Calculated properties

| Formula | Case | Theory | S–N bond length at the defect [Å] |
|---|---|---|---|
| wurtzite zinc(II) oxide | substitutional N impurity at the O site adjacent to a substitutional S impurity at the O site, defect charge +2, C1 point symmetry | PBEsol at r2SCAN's lattice | 1.709 |